DFT results

Pt on Ni's site in Ni (space group Fm-3m) was studied in RPBE, where its local moment on the solute equals 0.3 μB and its change in the total moment from the defect equals -0.3 μB.